formula  space group  case  method  result
GaAl3PAs3  Cm  -  DFT-LDA  heat of formation -0.5 eV per atom
AuTeH  P-1  -  RPA@r2SCAN  heat of formation 0.0 eV per atom
ordered Ge0.25Si0.75  P-6m2  -1% (0001) biaxial strain  HSE  calculated lowest direct band-gap energy E_dir 1.621 eV
Na2ZnSiS2Se2  Fmm2  -  GGA-PBEsol  calculated band-gap energy 1.0 eV
CaFeOS  Cmc2_1  in the CaCoOS lattice  r2SCAN+rVV10  net magnetic moment μ 0.0 μB per atom
YRh2AlGa  Fmm2  -  HSE  calculated band-gap energy 0.0 eV
B2NP  R3m  +1.5% (0001) biaxial strain  SOGGA  V/N 9 Å3/atom
KHO  Cmc2_1  -  r²SCAN  static dielectric constant κ 8